Calculated properties

- hydrogen-passivated silicon (110) surface outside the reaction site, reaction Ge2H6(g) → Ge2H5* + H* (dissociative adsorption) at two top atoms that surface each other across a trough (bare Si and bare Si), 1.25 nm² surface cell: rev-vdW-DF2//r2SCAN+rVV10 (remark: r2SCAN+rVV10 missed its lab check on barriers; a barrierless path may exist) activation barrier (from the adsorbed state) 0.04 eV, transition-state energy (relative to the separated reactants) -0.46 eV, reverse barrier 2.17 eV, overall barrier (largest rise from any state to a later one) 0.04 eV
- amorphous SiO2 with 4.1 F per nm², ligand transfer F* + HCl → Cl* + HF, which hands Cl to a top Si atom (originally bonded to 3 O and 1 F), 1.45 nm² cell: RPBE//r2SCAN+rVV10 (remark: r2SCAN+rVV10 missed its lab check on barriers; one patch of a glass that a learned potential made) activation barrier (from the adsorbed state) 1.71 eV, transition-state energy (relative to the separated reactants) 1.87 eV, reverse barrier (from the adsorbed products) 1.34 eV, overall barrier (largest rise from any state to a later one, desorption included) 1.87 eV